According to DFT-PBE, orthorhombic Co3 Fe4 Mn1 (Cmm2) (+1.5% biaxial (001) strain at constant perpendicular cell length) (remark: doubtful) has an E_strained − E_unstrained of 6.546 meV/atom. According to CHGNet 0.3.0+D3(BJ) (machine-learned potential), hexagonal tin dioxide (P6₃mc) (under biaxial strain of +4.5% in the (0001) plane) has an E_strained − E_unstrained of 40.85 meV/atom and a mean biaxial stress (tension positive) of 10.70 GPa. At the MEAM (force field) level, B2 NiMn (Pm-3m) (-3% uniaxial strain along [111]) shows an E_strained − E_unstrained of 8.126 meV/atom and a uniaxial stress (tension positive) of -7.604 GPa. At the PET-MAD-S 1.6 (machine-learned potential) level, a sheet of Ga6Te3Se2S (+1.5% uniaxial strain along a shortest lattice vector) shows an E_strained − E_unstrained of 1.441 meV/atom and a σ_2D (uniaxial, tensile positive) of 0.928 N/m. At the DFT-PBE level, HfZrO4 (Pc) (-1.5% biaxial strain in the (001) plane) shows an E_strained − E_unstrained of 6.973 meV/atom and a mean biaxial stress (tension positive) of -6.657 GPa. At the PET-OMAD-S (machine-learned potential) level, 2H-silver (under biaxial strain of -3.6% in the (0001) plane) shows an E_strained − E_unstrained of 35.51 meV/atom and a mean biaxial stress (tension positive) of -10.26 GPa. According to MACE-MPA-0 (machine-learned potential), L10 PtZn (P4/mmm) (under biaxial strain of -1.2% in the (001) plane) has an E_strained − E_unstrained of 3.035 meV/atom and a mean biaxial stress (tension positive) of -2.846 GPa. According to rigid-ion Morse (force field), Mg2ZnO3 (P-3m1) (-2.4% biaxial strain in the (0001) plane, other dimensions held) has an E_strained − E_unstrained of 15.34 meV/atom and a mean biaxial stress (tension positive) of -11.60 GPa. At the DFT-r2SCAN level, monoclinic Hf1 O5 W1 (C2) (under biaxial strain of +1.2% in the (100) plane) shows an E_strained − E_unstrained of 2.738 meV/atom and a mean biaxial stress (tension positive) of 3.332 GPa. According to MEAM (force field), titanium nitride (uniaxial [110] strain of +1%, laterally clamped) has an E_strained − E_unstrained of 1.706 meV/atom and a uniaxial stress (tension positive) of 5.657 GPa. At the DFT-PBEsol level, trigonal Al1 Ga1 In1 P3 (P3m1) (under biaxial strain of +2% in the (0001) plane) shows an E_strained − E_unstrained of 8.645 meV/atom and a mean biaxial stress (tension positive) of 3.127 GPa. According to PET-OMat-S (machine-learned potential), tetragonal lead titanate (+2% biaxial (001) strain at constant perpendicular cell length) has an E_strained − E_unstrained of 8.517 meV/atom and a mean biaxial stress (tension positive) of 4.572 GPa. According to PET-OMat-S (machine-learned potential), orthorhombic Al1 B2 N3 (Cmc2₁) (+3.6% [010]/[001] shear strain) has an E_strained − E_unstrained of 7.164 meV/atom and a shear stress component of 8.642 GPa. At the GFN1-xTB (tight binding) level, orthorhombic As2 In4 P1 Sb1 (Pmm2) (under biaxial strain of -2.4% in the (001) plane) shows an E_strained − E_unstrained of 4.990 meV/atom and a mean biaxial stress (tension positive) of -1.178 GPa. According to DFT (LDA), In3Ga2P3As2 (Imm2) (+1.5% biaxial strain in the (010) plane, other dimensions held) has an E_strained − E_unstrained of 5.551 meV/atom and a mean biaxial stress (tension positive) of 2.435 GPa. At the PET-OMat-S (machine-learned potential) level, monoclinic Au1 Bi1 Co2 O4 (C2/m) (under biaxial strain of -1% in the (001) plane) shows an E_strained − E_unstrained of 2.540 meV/atom and a mean biaxial stress (tension positive) of -3.276 GPa.